DFT results

At the r2SCAN+U shifted to the HSE06 gap level, Fe₄O₅F₃ (P1̄, triclinic) shows a calculated absorption edge offset above E_g of 0.38 eV, a direct-transition absorption onset at α = 10 × 10⁴ cm⁻¹ of 1.75 eV, a direct contribution to the absorption coefficient at 589 nm of 14 per μm and a η_max of an ideal 0.5 μm thick solar cell (direct transitions only) of 21.9 %.

According to r2SCAN+rVV10 shifted to the HSE06 gap, Rb₂AgAsS₄ (P1̄, triclinic) has a calculated absorption edge offset above E_g of 0.16 eV, a direct-transition absorption onset at α = 10 × 10⁴ cm⁻¹ of 3.23 eV, a direct contribution to the absorption coefficient at 589 nm of 0.00 per μm and a η_max of an ideal 0.5 μm thick solar cell (direct transitions only) of 6.3 %.

According to r2SCAN+rVV10 shifted to the HSE06 gap, Sr₄Bi₂S (I4/mmm, tetragonal) has a calculated absorption edge offset above E_g of 0.25 eV, a direct-transition absorption onset at α = 10 × 10⁴ cm⁻¹ of 1.64 eV, a direct contribution to the absorption coefficient at 589 nm of 21 per μm and a η_max of an ideal 0.5 μm thick solar cell (direct transitions only) of 24.5 %.

According to r2SCAN shifted to the HSE06 gap, CeHO (R3̄m, rhombohedral) has a calculated absorption edge offset above E_g of 0.03 eV, a direct-transition absorption onset at α = 10 × 10⁴ cm⁻¹ of 2.55 eV, a direct contribution to the absorption coefficient at 589 nm of 0.00 per μm and a η_max of an ideal 0.5 μm thick solar cell (direct transitions only) of 12.1 %.

According to r2SCAN+rVV10 shifted to the HSE06 gap, AgSnSbTe3 (P21/m) has a calculated absorption edge offset above E_g of 0.34 eV, a direct-transition absorption onset at α = 10 × 10⁴ cm⁻¹ of 1.16 eV, a direct contribution to the absorption coefficient at 589 nm of 80 per μm and a η_max of an ideal 0.5 μm thick solar cell (direct transitions only) of 15.0 %.

At the r2SCAN shifted to the HSE06 gap with spin–orbit coupling level, TlNpTiO₆ (P312, trigonal) shows a calculated absorption edge offset above E_g of 0.15 eV, a direct-transition absorption onset at α = 10 × 10⁴ cm⁻¹ of 3.15 eV, a direct contribution to the absorption coefficient at 589 nm of 1.1 per μm and a η_max of an ideal 0.5 μm thick solar cell (direct transitions only) of 19.4 %.

According to r2SCAN shifted to the HSE06 gap, LiSr₂CuP₂ (P6̄m2, hexagonal) has a calculated absorption edge offset above E_g of 0.54 eV, a direct-transition absorption onset at α = 10 × 10⁴ cm⁻¹ of 2.65 eV, a direct contribution to the absorption coefficient at 589 nm of 5.2 per μm and a η_max of an ideal 0.5 μm thick solar cell (direct transitions only) of 18.1 %.

At the r2SCAN+rVV10 shifted to the HSE06 gap level, Sc₂PoS₂ (Immm, orthorhombic) shows a calculated absorption edge offset above E_g of 0.65 eV, a direct-transition absorption onset at α = 10 × 10⁴ cm⁻¹ of 1.92 eV, a direct contribution to the absorption coefficient at 589 nm of 14 per μm and a η_max of an ideal 0.5 μm thick solar cell (direct transitions only) of 15.7 %.